At the RPA@PBEsol level, CoSi [C2/m] (remark: doubtful: it includes the strain energy of another functional's geometry) shows an energy difference ΔE with respect to the P213 phase of 109.2 meV atom⁻¹.